Calculated properties

DFT-PBE gives P substituting for O (3-fold site) in SrCuO2 (Cmcm) (12.5% P) a DOS within ~0.4 eV of E_F of 0.260 states/eV per atom.